Computed values

PBEsol gives MgLaRhSi2 (I-4m2) a bulk modulus K of 112 GPa.
LDA predicts that Au2In3Sb (P-4m2) has a density of states within about 0.2 eV of the Fermi energy of 0.398 states/eV per atom.
LDA predicts that AuTlBr4 (C2/m) (-2.25% biaxial strain in the (010) plane) (remark: doubtful: differences from other cells or methods may come from unequal k-meshes, smearings or other settings; without LO-TO splitting) has a highest optical phonon frequency at Γ of 236 cm-1.
PET-OMAD-S+D3(BJ) (machine-learned potential) gives Sn3SeS5 (R3) (-2.25% uniaxial strain parallel to [11-20]) a lowest q = 0 optical phonon frequency ν_opt (minus sign if imaginary) of 67.42 cm-1.